Au2BiIn [Pmmn]
functional: r²SCAN
average DOS within approximately ±0.4 eV of the Fermi level: 0.368 states/eV per atom

Ge3HgPb2Te6 [C2/m]
functional: TASK
average DOS within approximately ±0.4 eV of the Fermi level: 0.263 states/eV per atom

Fe7Ge6Zr4 [Im-3m]
functional: GGA-PBEsol
remark: doubtful
average DOS within approximately ±0.4 eV of the Fermi level: 0.759 states/eV per atom
spin polarization P close to the Fermi level: -33.09 %
highest spin moment of any atom: 1.158 Bohr magnetons

HfSe2SnTe2 [P3m1]
functional: HSE06+D3(BJ)
average DOS within approximately ±0.4 eV of the Fermi level: 0.123 states/eV per atom